DFT results

r2SCAN on r2SCAN+rVV10 geometries predicts that a C atom (in C3H6O; bonded to 3 H and C; 0.2 Å above the adsorbate-free surface's top heavy atom) of reacted acetone (inserted into a surface Si-O bond) on dried amorphous SiO2, with strained, exposed Si and 1.4 free OH per nm² (coverage 0.69 per nm²) (remark: one small patch, and a learned potential made the glass; the surface is metastable, as it has a lower form; other products may be lower) has a Bader charge of C (ground state) of -0.03 e, a Bader charge of C (with the core hole, counting its charge) of -1.13 e and an adsorbate's gain of Bader electrons with the core hole (which overstates the charge transfer) of 0.16.
PBEsol + Boltzmann transport gives hcp Ru(0001) roughened by 0.5 monolayer of its own atoms on random lattice sites and then under a thin melt-quenched RuO2 layer (layer of 41 atoms per nm², mean of 2 samples, 101 Å² surface cell) (remark: the same calculation in r2SCAN missed its lab check; a learned potential made the layer) a diffuseness 1 - p of electron scattering (share of drift momentum lost, 0 if specular) of 0.794 and an added resistivity times thickness per surface of a thick film of 5.71 μΩ cm nm.
r2SCAN+rVV10//rev-vdW-DF2 gives the ligand detachment step from Ru(C6H6)(chd)* to chd* + Ru(C6H6)* at the Ru(10-15) surface (chd: 1,3-cyclohexadiene) (remark: this method puts whole depositions too far uphill) a reaction energy (each species adsorbed separately) of -2.17 eV.
HSE06 predicts that a titanium interstitial in 4H-silicon carbide (P63mc) (net spin 1 μB at charge +3 and 2 μB at charge +2) (remark: such energies were too low in their lab check) has a vertical emission energy if radiative (electron capture at charge +3) of 1.95 eV, a vertical photoionization energy (electron release from charge +2) of 2.77 eV, a vertical emission energy if radiative (hole capture at charge +2) of 0.37 eV and a vertical photoionization energy (hole release from charge +3) of 1.19 eV.
ωB97X-D3(BJ) gives the gas-phase oxidative addition Rh(EtCp) + Si2H6 → Rh(EtCp)(SiH3)2 (remark: a species has a lower, rearranged form) a Si-Si distance (broken bond, in the product) of 2.93 Å, a Si-Si Mayer bond order (broken bond, in the product) of 0.20, a Rh-Si distance (shorter new bond in the product) of 2.30 Å, a Rh-Si Mayer bond order (shorter new bond in the product) of 0.87, a Rh-Si distance (longer new bond in the product) of 2.32 Å and a Rh-Si Mayer bond order (longer new bond in the product) of 0.85.
HSE06 gives a Ga dangling bond (backed by two As and one O) with added Cl near the interface of Al2O3 on Ga-terminated GaAs(001) (0.5 Å into the GaAs from interface 2, the lower cation-terminated (001) face of GaAs against Al2O3) (remark: one site in one model; the site was built around H, so may be tight; a lower structure may be missing; not checked against measurements) a passivation reaction energy (negative if exothermic) exchanging atoms with Cl2 molecules (Fermi level at mid-gap of GaAs) of -2.09 eV and a passivation reaction energy (negative if exothermic) from HCl, releasing 1/2 H2 (Fermi level at mid-gap of GaAs) of -1.11 eV.
HSE06+D3(BJ) + transition-state theory with a kT/h prefactor gives an O vacancy near the interface of a-SiO2 on ML MoS2 (2.5 Å into the amorphous SiO2 from interface 1, total charge +1, reaction: Si-H-Si → Si-Si + H on a nearby anion) (remark: one path at one site in one model; not checked against measurements) a log10 of the zero-point-corrected forward rate per second (at 125 °C) of -21.7 and a log10 of the zero-point-corrected forward rate per second (at 400 °C) of -7.4.
r2SCAN+rVV10 predicts that the reaction P-O + HF → P-F + H-O of one molecule with one P-O bond in borophosphosilicate glass with three B and two P to 14 Si (modelled as Si28B6P4O75) (at one 1.56 Å bond picked as typical, with the attacked P bonded to 4 O, and the leaving O to 1 P and 1 Si at an angle of 151° to the bond, in the product) (remark: the glass is a bond-switching model) has a Bader charge of the attacked P of 3.79 e, a Bader charge of the leaving O of -1.51 e, a Bader charge of the molecule's F of -0.81 e and a Bader charge of the transferred H of 0.70 e.
r²SCAN gives an additional F atom in a-Ti37Al27C36 (in one cell, at the highest saddle of the easiest endless path, with nearby atoms Al 1.80, Al 1.81, Al 2.67 Å away, without zero-point energy) (remark: not checked against measurements; for H in metallic glasses such barriers are mostly above the measured ones; a learned potential made the glass) an activation energy of permeation (per atom, from F2 gas) of -2.34 eV and an activation energy of diffusion of 2.04 eV.
ωB97M-V//ωB97X-D3(BJ) gives the gas-phase dissociation AlF3(SMe2) → AlF2(SMe2) + F (remark: not checked against measurements) a bond dissociation energy at 0 K of 7.08 eV.
r²SCAN gives a Ga atom (bonded to 5 O; 3.31 Å from the defect) at interstitial H (charge -1; as a hydroxyl; nearest metals Ga at 2.6 Å, Ga at 2.6 Å, Ga at 2.7 Å, Ga at 2.8 Å and Ga at 2.8 Å) in amorphous InGaO_x (In/Ga = 1/5) (remark: such values missed their lab check; a learned potential made the glass; metals trap two of the electrons, and in HSE06 such forms are almost never as stable as charge +1; includes a lasting rearrangement of the glass; the sign means little, as η is near 1) a quadrupole coupling C_Q of ⁷¹Ga of 12.9 MHz and a field-gradient asymmetry η of 0.92.
detailed balance with unit sticking on optB88-vdW//rev-vdW-DF2 gives Al(CH3)ClF(ads) on RhAl(110) with Al/Rh termination (remark: the same calculation in rev-vdW-DF2 missed its lab check on binding energies; some starts fell apart, so it may be short-lived) a log10 of the desorption rate constant in s⁻¹ (200 °C) of -2.1, a log10 of the desorption rate constant in s⁻¹ (300 °C) of 1.3 and a log10 of the desorption rate constant in s⁻¹ (400 °C) of 3.7.
r2SCAN+rVV10 predicts that tetragonal P42/nmc HfO2 with Sr substituting 9.38% of the cation sites and charge-compensating vacancies on 4.69% of the O sites (stress-free, one quasi-random Hf29Sr3O61 cell) (remark: not checked against measurements; the tetragonal cell is distorted, and is tetragonal only on average) has a computed band gap (counting any defect levels) of 4.7 eV.
r²SCAN predicts that an O atom (bonded to 3 In and 1 Zn; 1.85 Å from the defect) at interstitial H (charge +1; as a hydroxyl; nearest metals In at 2.4 Å, Zn at 2.5 Å, In at 2.6 Å, Zn at 2.9 Å and In at 3.2 Å) in amorphous InZnO_x (In/Zn = 5/1) (remark: not checked against measurements; a learned potential made the glass; without the cell's charged background, about 0.2 eV higher per unit of positive charge; with the core hole its sign may differ) has an initial-state O 1s binding-energy shift (relative to its element's mean in the defect-free film) of -0.10 eV and an initial-state O 1s binding-energy shift (relative to the same atom without the defect) of 0.04 eV.
PBE0-D3(BJ) gives the gas-phase reaction PH2(SMe) → PH + MeSH a magnitude of the transition state's imaginary frequency of 944 cm-1, a P-H distance in the transition state (breaking bond) of 1.893 Å, a P-S distance in the transition state (breaking bond) of 2.215 Å and a S-H distance in the transition state (forming bond) of 1.427 Å.
rev-vdW-DF2 gives the surface reaction CHC_ads → CH_ads + C_ads at the Al-terminated (110) surface of Al3Ta (remark: not checked against measurements) a reaction energy (each species adsorbed separately) of 0.74 eV.